Simulation summary

When WRh4 (I4/mmm, tetragonal) is calculated with DFT (PBEsol) (remark: without LO-TO splitting), the top zone-centre optical mode is 243 cm⁻¹.